First-principles data

According to transition-state theory on r2SCAN+rVV10 with PBEsol's prefactor, a single Sb adatom at an A step (with a square microfacet) of Pt(111) (remark: this method missed its lab check on barriers; the slab's magnetism may be an artefact) has a k_terrace per path for hopping (T = 25 °C) of 2.4e+07 s⁻¹, a k_terrace per path for hopping (T = 100 °C) of 2.4e+08 s⁻¹, a k_terrace per path for hopping (T = 250 °C) of 3.4e+09 s⁻¹ and a k_terrace per path for hopping (T = 400 °C) of 1.4e+10 s⁻¹. At the transition-state theory on r2SCAN+rVV10 level, a single Au adatom at a close-packed step of Al(100) (remark: this method missed its lab check on barriers) shows a k_terrace per path for hopping (T = 25 °C) of 0.0069 s⁻¹, a k_terrace per path for hopping (T = 100 °C) of 5.8 s⁻¹, a k_terrace per path for hopping (T = 250 °C) of 13000 s⁻¹ and a k_terrace per path for hopping (T = 400 °C) of 910000 s⁻¹. According to transition-state theory on RPBE with PBEsol's prefactor, a lone Nb adatom on stepped Pd(111) at the B step (triangular microfacet) (remark: the same calculation in r2SCAN+rVV10 missed its lab check on barriers; the adatom is metastable, as it's lower once it enters or rearranges the surface; the slab's magnetism may be an artefact; only a scale, as the barrier is under 3 kT) has a k_terrace per path for hopping (T = 25 °C) of 1.9e+12 s⁻¹, a k_terrace per path for hopping (T = 100 °C) of 2.2e+12 s⁻¹, a k_terrace per path for hopping (T = 250 °C) of 2.6e+12 s⁻¹ and a k_terrace per path for hopping (T = 400 °C) of 2.8e+12 s⁻¹. According to transition-state theory on r2SCAN+rVV10 with PBEsol's prefactor, a lone Ni adatom on stepped Hf(0001) at the B step (triangular microfacet) (remark: this method missed its lab check on barriers; the program warned about an electronic state; the slab's magnetism may be an artefact; only a scale, as the barrier is under 3 kT) has a k_terrace per path for hopping (T = 400 °C) of 1.4e+11 s⁻¹. At the transition-state theory on RPBE with r2SCAN+rVV10's prefactor level, a lone Os adatom at a B-type step edge on the Os(0001) surface (remark: the same calculation in r2SCAN+rVV10 missed its lab check on barriers) shows a k_terrace per path for hopping (T = 25 °C) of 0.077 s⁻¹, a k_terrace per path for hopping (T = 100 °C) of 43 s⁻¹, a k_terrace per path for hopping (T = 250 °C) of 59000 s⁻¹ and a k_terrace per path for hopping (T = 400 °C) of 3.3e+06 s⁻¹. At the transition-state theory on RPBE with PBEsol's prefactor level, a single Ru adatom at an A step (with a square microfacet), with Si in every third site of its edge, of Ru(0001) (remark: the same calculation in r2SCAN+rVV10 missed its lab check on barriers; functionals disagree on its spin; the added element's arrangement is assumed) shows a k_terrace per path for hopping (T = 25 °C) of 19 s⁻¹, a k_terrace per path for hopping (T = 100 °C) of 3400 s⁻¹, a k_terrace per path for hopping (T = 250 °C) of 1.3e+06 s⁻¹ and a k_terrace per path for hopping (T = 400 °C) of 3.4e+07 s⁻¹. According to transition-state theory on r2SCAN+rVV10, a single Nb atom adsorbed at a close-packed step of Mo(110) (remark: this method missed its lab check on barriers; the slab's magnetism may be an artefact) has a k_terrace per path for hopping (T = 25 °C) of 18000 s⁻¹, a k_terrace per path for hopping (T = 100 °C) of 730000 s⁻¹, a k_terrace per path for hopping (T = 250 °C) of 5e+07 s⁻¹ and a k_terrace per path for hopping (T = 400 °C) of 5.1e+08 s⁻¹. At the transition-state theory on r2SCAN+rVV10 level, a single W atom adsorbed at a close-packed step of Ir(100) (remark: this method missed its lab check on barriers; the adatom is metastable, as it's lower once it enters or rearranges the surface) shows a k_terrace per path for hopping (T = 25 °C) of 8.9e-18 s⁻¹, a k_terrace per path for hopping (T = 100 °C) of 7.3e-12 s⁻¹, a k_terrace per path for hopping (T = 250 °C) of 4.1e-05 s⁻¹ and a k_terrace per path for hopping (T = 400 °C) of 0.22 s⁻¹. At the transition-state theory on RPBE with PBEsol's prefactor level, a single Rh atom adsorbed at a close-packed step of V(110) (remark: the same calculation in r2SCAN+rVV10 missed its lab check on barriers; the adatom is metastable, as it's lower once it enters or rearranges the surface; the program warned about an electronic state) shows a k_terrace per path for hopping (T = 25 °C) of 2.5e+06 s⁻¹, a k_terrace per path for hopping (T = 100 °C) of 3.8e+07 s⁻¹, a k_terrace per path for hopping (T = 250 °C) of 8.1e+08 s⁻¹ and a k_terrace per path for hopping (T = 400 °C) of 4.5e+09 s⁻¹. At the transition-state theory on r2SCAN+rVV10 level, a single Fe atom adsorbed at a close-packed step of W(110) (remark: this method missed its lab check on barriers; the slab's magnetism may be an artefact) shows a k_terrace per path for hopping (T = 25 °C) of 3800 s⁻¹, a k_terrace per path for hopping (T = 100 °C) of 210000 s⁻¹, a k_terrace per path for hopping (T = 250 °C) of 1.9e+07 s⁻¹ and a k_terrace per path for hopping (T = 400 °C) of 2.4e+08 s⁻¹. According to transition-state theory on RPBE with PBEsol's prefactor, a lone Ag adatom on stepped Ti(0001) at the B step (triangular microfacet) (remark: the same calculation in r2SCAN+rVV10 missed its lab check on barriers; only a scale, as the barrier is under 3 kT) has a k_terrace per path for hopping (T = 25 °C) of 2.1e+11 s⁻¹, a k_terrace per path for hopping (T = 100 °C) of 3.1e+11 s⁻¹, a k_terrace per path for hopping (T = 250 °C) of 4.8e+11 s⁻¹ and a k_terrace per path for hopping (T = 400 °C) of 6.2e+11 s⁻¹. According to transition-state theory on r2SCAN+rVV10, a single Ti adatom at a B step (with a triangular microfacet) of Au(111) (remark: this method missed its lab check on barriers; a lower site may have been missed; the adatom is metastable, as it's lower once it enters or rearranges the surface; only a scale, as the barrier is under 3 kT) has a k_terrace per path for hopping (T = 400 °C) of 2.7e+11 s⁻¹. At the transition-state theory on PBEsol level, a lone Hf adatom on stepped Rh(111) at the B step (triangular microfacet) (remark: the same calculation in r2SCAN+rVV10 missed its lab check on barriers) shows a k_terrace per path for hopping (T = 25 °C) of 7.5e+06 s⁻¹, a k_terrace per path for hopping (T = 100 °C) of 9e+07 s⁻¹, a k_terrace per path for hopping (T = 250 °C) of 1.5e+09 s⁻¹ and a k_terrace per path for hopping (T = 400 °C) of 7.4e+09 s⁻¹. At the transition-state theory on r2SCAN+rVV10 with PBEsol's prefactor level, a single Mg adatom at a close-packed step of Nb(110) (remark: this method missed its lab check on barriers; the program warned about an electronic state; the slab's magnetism may be an artefact) shows a k_terrace per path for hopping (T = 25 °C) of 6.4e+10 s⁻¹. According to transition-state theory on r2SCAN+rVV10 with RPBE's prefactor, a single In atom adsorbed at a close-packed step of Ni(100) (remark: this method missed its lab check on barriers) has a k_terrace per path for hopping (T = 25 °C) of 4.7e+06 s⁻¹, a k_terrace per path for hopping (T = 100 °C) of 6.3e+07 s⁻¹, a k_terrace per path for hopping (T = 250 °C) of 1.2e+09 s⁻¹ and a k_terrace per path for hopping (T = 400 °C) of 6.3e+09 s⁻¹.